Simulation summary

r2SCAN+rVV10 run on H2SeBr6 (No. 15) finished: E(VB) − E(VB−1) = 0.01 eV
r2SCAN+rVV10 run on CsNa2BiBr6 (R3) finished: E(VB) − E(VB−1) = 0.20 eV